Computed values

At the r2SCAN+rVV10 level, a free-standing Hf$_{0.5}$Zr$_{0.5}$O$_{2}$ slab (parent phase: tetragonal P42/nmc, orientation: (101), cation layers: 2) (orientation referred to a 3.6 Å × 3.6 Å × 5.2 Å cell, cation planes alternately Hf and Zr, 4 surface O per 45 Å² on each face replaced with 2 F apiece) (remark: not checked against measurements; the film left that phase as it relaxed, and what it became depends on the search; the phase may yet survive in DFT) shows a mean bond length of F bound to 1 cation (inside the film) of 2.17 Å, a mean Bader charge of F bound to 1 cation (inside the film) of -0.82 e, a mean bond length of F bound to 2 cations (inside the film) of 2.27 Å and a mean Bader charge of F bound to 2 cations (inside the film) of -0.81 e.
According to r2SCAN+rVV10, a free-standing (111) slab of monoclinic (P21/c) ZrO$_{2}$ with 5 cation layers (HF adsorbed on both faces, 1 per 49 Å² on each) (remark: not checked against measurements) has a mean bond length of F bound to 1 cation (at the surface) of 1.98 Å, a mean Bader charge of F bound to 1 cation (at the surface) of -0.74 e, a mean bond length of O bound to 2 cations (at the surface) of 2.02 Å, a mean Bader charge of O bound to 2 cations (at the surface) of -1.28 e, a mean bond length of O bound to 3 cations (at the surface) of 2.15 Å and a mean Bader charge of O bound to 3 cations (at the surface) of -1.32 e.
At the r2SCAN+rVV10 level, a free-standing (0001) film of 4 cation layers cut from wurtzite (P63mc) AlN (2×2 cell, with 3 × (F⁻ added on the positive face and H⁺ added on the negative face) per 33 Å² cell) (remark: not checked against measurements) shows a mean bond length of F bound to 1 cation (at the polarization's positive face) of 1.66 Å, a mean Bader charge of F bound to 1 cation (at the polarization's positive face) of -0.86 e, a mean bond length of F bound to 2 cations (at the polarization's positive face) of 1.91 Å, a mean Bader charge of F bound to 2 cations (at the polarization's positive face) of -0.89 e, a mean bond length of N bound to 4 cations (at the polarization's positive face) of 1.89 Å and a mean Bader charge of N bound to 4 cations (at the polarization's positive face) of -2.39 e.
According to r2SCAN+rVV10, an isolated slab with 2 metal-atom layers built from bulk ferroelectric Pca21 HfO$_{2}$ in the (100) orientation (c-axis polarization, substitution of 2 F for one O on both sides of the slab (2 per side, cell area 25 Å²)) (remark: not checked against measurements) has a mean bond length of F bound to 1 cation (at the surface) of 1.90 Å, a mean Bader charge of F bound to 1 cation (at the surface) of -0.66 e, a mean bond length of F bound to 2 cations (at the surface) of 2.09 Å, a mean Bader charge of F bound to 2 cations (at the surface) of -0.73 e, a mean bond length of O bound to 3 cations (at the surface) of 2.10 Å and a mean Bader charge of O bound to 3 cations (at the surface) of -1.32 e.